First-principles data

r2SCAN+rVV10 run on dried amorphous SiO2, with strained, exposed Si and 1.4 free OH per nm², O atom (bonded to H and C; donating an H bond to O) of intact adsorbed acetic acid, coverage 0.69 per nm² (remark: one small patch, and a learned potential made the glass; the surface is metastable, as it has a lower form; at best metastable, as a reacted form is lower) finished: length of the O–H bond = 1.06 Å, length of the O–C bond = 1.28 Å, H-to-acceptor separation in the H bond donated to oxygen = 1.42 Å, height h above the top non-H atom of the adsorbate-free slab = 0.5 Å
RPBE//rev-vdW-DF2 run on CH adsorbed on CH-covered Ir(111) (initial coverage 7.8 per nm²), simulation cell of 1.03 nm² in the surface plane (remark: the same calculation in rev-vdW-DF2 missed its lab check on clean surfaces) finished: E_f (vs. CH4(g), H2(g)) = 1.52 eV, ΔE_ads relative to the clean surface (positive = weaker adsorption) = 0.70 eV
LC-ωPBE-D3(BJ)/SMD//B3LYP-D4 run on the aqueous cleavage of the Si-N bond of Si(NH2)2(OH)-N(SiH3)2 (a cluster model of silicon nitride) by acid hydrolysis with H3O⁺, 3 further explicit waters, etchant at 1 mol/L, an alternative to the lowest path found, associative path (remark: this method missed its lab check; ωB97M-V's Si-N barriers are far below those from measured etch rates) finished: ΔG‡(25 °C, largest rise from reactants or any earlier minimum) = 79.7 kJ mol⁻¹
r²SCAN run on Si (space group Fd-3m), Cr_i at the core of the undissociated 60° dislocation, Burgers vector 1/2⟨110⟩, line along ⟨110⟩, glide plane (111), core structure: glide set, with a 5/7 ring and its core atoms paired along the line, one defect per 15.4 Å of line finished: nearest-neighbor distance of Cr at the dislocation core, charge state +1 = 2.66 Å, Löwdin atomic charge of Cr at the dislocation core (defect charge state +1) = 0.79 e, local magnetic moment of Cr at the dislocation core, charge state +1 (Hirshfeld partitioning) = 4.02 Bohr magnetons, core-centre distance of the minimum-energy site, charge +1 = 1.1 Å, excess Voronoi cell volume in the defect-free core at its preferred segregation site (charge state +1) = 2.4 %
LAK on r2SCAN geometries run on amorphous multicomponent oxide with In, Ga and Zn cations in a mole ratio of 1:3:2, O atom (bonded to 1 In and 2 Ga; 3.04 Å from the defect) at interstitial H (charge -1; as H on metal; nearest metals Zn at 1.6 Å, In at 2.1 Å, Ga at 2.4 Å, Ga at 3.1 Å and Ga at 3.2 Å) (remark: such values missed their lab check; a learned potential made the glass; usually not the lowest form at this charge; includes a lasting rearrangement of the glass) finished: C_Q (e²qQ/h) of ¹⁷O = 5.08 MHz
r²SCAN run on amorphous oxide of In and Ga in the atomic ratio 1:2, O atom (bonded to 2 Ga; to 1 In and 2 Ga without the defect; 3.16 Å from the defect) at an O vacancy holding two H (charge 0; as two H on metals; the missing O was bonded to 1 In and 2 Ga; nearest metals Ga at 1.9 Å, In at 2.4 Å, In at 3.1 Å, Ga at 3.3 Å and Ga at 3.4 Å) (remark: not checked against measurements; a learned potential made the glass; includes a lasting rearrangement of the glass; with the core hole its sign may differ) finished: initial-state contribution to the O 1s binding energy shift from the average over O atoms in the defect-free film = -0.52 eV, initial-state oxygen 1s core-electron binding energy minus that of the same atom without the defect = -0.33 eV
RPBE ΔSCF on r2SCAN+rVV10 geometries run on bare Pt(111), surface Pt atom (bonded to 9 Pt, and to C of the adsorbate; 0.2 Å above the adsorbate-free surface's top heavy atom; one of 3 alike) beside the adsorbed product of the step Ru(dmbd)(CO)3 → C9H9O3Ru* + H* (Ru(dmbd)(CO)3 dissociates at a C-H bond of one of the diene's methyls; dmbd = 2,3-dimethylbutadiene), coverage 0.94 per nm² (remark: its lab check passed, but had no case like this; the program warned about the relaxation's electronic state; the product may have lower forms) finished: Pt 4f7/2 BE (vs. EF, one-point calibration to experiment) = 71.56 eV, platinum 4f7/2 core-electron binding energy shift (ΔCEBE) from the same level in the substrate = 0.49 eV
HSE run on interstitial H near the interface of HfO2 on Si(001), 6.9 Å into the amorphous HfO2 from interface 2, the lower (001) face of Si against HfO2, bonded to 1 O at charge +1, bonded to 2 Hf at charge -1 (remark: one site in one model; one charge is only metastable; this method missed its lab check) finished: (+1/-1) charge transition level above the Si VBM = 1.25 eV, thermodynamic transition level (+1/-1), energy below the conduction band minimum of Si = -0.12 eV, (+1/-1) charge transition level above the a-HfO2 VBM = 3.88 eV, E_CBM(a-HfO2) − ε(+1/-1) = 1.68 eV
harmonic transition-state theory on r2SCAN+rVV10//rev-vdW-DF2 run on reaction Cu(hfac)(vtms)* → Cu(CF3C(O)CC(CF3)O)(vtms)* + H* on Al-terminated θ-CuAl2(001) precovered with 15.9 Al per nm², 1.83 nm² cell, hfac: hexafluoroacetylacetonate, vtms: vinyltrimethylsilane, SiC5H12 (remark: the same calculation in rev-vdW-DF2 missed its lab check on clean surfaces' barriers; the surface itself rearranges; a bond is so stretched that an adsorbate may be little more than its pieces; an adsorbed state may be short-lived; it may split as it lands; the barrier may be far too high, as the path may not begin at the reactant's lowest pose; may be too fast, as any rise to the separated fragments isn't counted) finished: log10 k_fwd (s⁻¹) at 200 °C = -13.4, log10 k_fwd (s⁻¹) at 300 °C = -8.6, log10 k_fwd (s⁻¹) at 400 °C = -5.2
ωB97M-V/SMD//B3LYP-D4 run on neutral aqueous hydrolysis of TiF3–OTi(OH)3 (a cluster mimicking TiO2) at the Ti–O bond, microsolvated by 3 additional waters, hydrolysis in pure water (remark: this method missed its lab check; the metal has fewer neighbors than in many solids, so may react far more easily than its film; the metal may hold too few waters; ωB97M-V's barriers on metals are below measured ones; forms with a further bridge, which can be much lower, were left out) finished: gas-phase ΔEel part of the activation Gibbs energy at 25 °C = 82.9 kJ mol⁻¹, implicit solvation term in ΔG‡ (25 °C) = -24.9 kJ mol⁻¹, zero-point correction to the Gibbs free energy barrier at 25 °C = -3.7 kJ mol⁻¹, thermal enthalpy contribution to ΔG‡ at 25 °C = -3.3 kJ mol⁻¹, entropic component of the activation free energy (−TΔS, 25 °C) = 7.0 kJ mol⁻¹
optB88-vdW//rev-vdW-DF2 run on reaction Rh(acac)(CO)2* → Rh(acac)(CO)* + CO* on Rh(111) precovered with 5.7 NH per nm², 1.57 nm² cell, acac: acetylacetonate (remark: the same calculation in rev-vdW-DF2 missed its lab check on clean surfaces' barriers) finished: activation energy from the adsorbed reactant = 0.34 eV, apparent activation barrier, referenced to the gas-phase reactant = -2.19 eV, transition-state destabilization relative to the clean surface, both energies referenced to the gas (positive = less stable) = 0.83 eV
rev-vdW-DF2 run on N2 on the (110) surface of molybdenum precovered with 10.7 fluorine atoms per nm², simulation cell of 1.12 nm² in the surface plane (remark: the layer rearranges into a higher form than its reference, and a lower one may exist; the layer has a lower arrangement that the search missed) finished: q_Bader(ads) = -1.37 e, work function shift upon adsorption = 0.43 eV, maximum harmonic vibrational wavenumber of the adsorbate = 1076 cm^-1